DFT results

Task: estimate the LAK on r2SCAN geometries result for wurtzite CdSe (P63mc) with In on 6.25% of the Cd sites (1.1×10²¹ cm⁻³) (periodic array of neutral dopants, at the undoped r2SCAN+rVV10 lattice, no spin-orbit coupling) (remark: not checked against measurements).
Answer: spectral weight kept by the unfolded band (at the Fermi surface) 61 %, share of the band on In (at the Fermi surface) 27 % and share of the band on the replaced atom before doping (at the Fermi surface) 2.9 %

Q: What does TASK on r2SCAN geometries give for In-doped MgZnO2 (Pmc2₁) with 3.12% of the Mg sites replaced by In (6.6×10²⁰ cm⁻³) (ordered alloy, periodic array of neutral dopants, at the undoped r2SCAN lattice, no spin-orbit coupling) (remark: not checked against measurements)?
A: The spectral weight kept by the unfolded band (at the Fermi surface) is 63 %, the share of the band on In (at the Fermi surface) is 18 % and the share of the band on the replaced atom before doping (at the Fermi surface) is 0.3 %.

Task: estimate the r2SCAN meta-GGA result for GaSb (F-43m) with S on 6.25% of the Sb sites (1.1×10²¹ cm⁻³) (periodic array of neutral dopants, at the undoped r2SCAN+rVV10 lattice, no spin-orbit coupling) (remark: not checked against measurements).
Answer: spectral weight kept by the unfolded band (at the Fermi surface) 51 %, share of the band on S (at the Fermi surface) 7.9 % and share of the band on the replaced atom before doping (at the Fermi surface) 3.3 %

Q: What does r2SCAN meta-GGA give for heavily doped Si (Fd-3m) with Be substituting for 0.781% of the host atoms (3.9×10²⁰ cm⁻³) (periodic array of neutral dopants, at the undoped r2SCAN lattice, no spin-orbit coupling) (remark: not checked against measurements)?
A: The spectral weight kept by the unfolded band (at the Fermi surface) is 62 %, the share of the band on Be (at the Fermi surface) is 6.7 % and the share of the band on the replaced atom before doping (at the Fermi surface) is 0.8 %.